Calculated properties

Compound; System; Theory; Remark; Infrared intensity (per cell, field normal to the surface) [km/mol]
hydroxylated (101) face of α-cristobalite SiO2 with 4.9 OH nm⁻² present as single silanols; band of the torsion of OH bonded to Si (one mode per cell) at the reacting site before the step Hf-O-H* + ZrCl4 → Hf-O-ZrCl3* + HCl (earlier: HfCl4 binds at O-H and loses Cl as HCl, then H2O replaces the grafted group's Cl with OH, releasing HCl (three times)), 1.6 nm² supercell; r2SCAN+rVV10; not checked against measurements; 16